HSE06 ΔSCF on r²SCAN+rVV10 geometries predicts that an F atom (no bond to the surface; accepting an H bond from O) of reacted NF3 (split into FNO (with O from the slab, with no bond to the surface) and 2 × F (on Hf)) on hydroxylated monoclinic HfO<sub>2</sub>(-111) slab carrying 2.3 terminal OH groups, 2.3 bridging OH groups and 2.3 H<sub>2</sub>O molecules per square nanometer of surface (adsorbed at a surface density of 0.76 × 10¹⁴ per cm²) (remark: its lab check passed, but had no case like this; other products may be lower; less sure, as electrons probably drifted into a level that the hole pulls down; a charge-transfer final state, so the main line may lie higher) has an E<sub>B</sub>(F 1s) (adsorbate-free surface E<sub>vac</sub> = 0, calibrated to one experimental line) of 688.59 eV.